Simulation summary

1. hexagonal Ge2MoN4 (space group P63/mmc), spin polarization neglected: DFT-r2SCAN volume 11.5 Å³ per atom
2. tetragonal niobium indium silicide Nb3In6Si (space group P-421m): DFT-r2SCAN volume 21.9 Å³ per atom